DFT results

Q: What does SevenNet-l3i5 (machine-learned potential) give for Co₂Ni₃Pd₃ [P2/m, monoclinic] (+1% uniaxial strain parallel to [010])?
A: The cell volume per atom is 12.7 Å^3/atom.

Q: What does DFT (PBEsol) give for BaFe₂As₄O₁₄ [C2/c, monoclinic] (remark: not the ground state)?
A: The volumetric mass density is 4.476 g/cc, the ⟨d_NN⟩ is 1.771 Å, the unit-cell parameter a is 10.99 Å, the lattice parameter b is 10.69 Å, the c-axis lattice parameter is 9.975 Å and the β (conventional cell) is 101.9 deg.

Task: estimate the DFT (PBEsol) result for KNa₄Br₅ [Immm, orthorhombic].
Answer: static dielectric constant 7.3

Task: estimate the DFT-LDA result for Ca₃Al₃Sn₂TaO₁₄ [P321, trigonal].
Answer: theoretical lowest direct band-gap energy E_dir 3.057 eV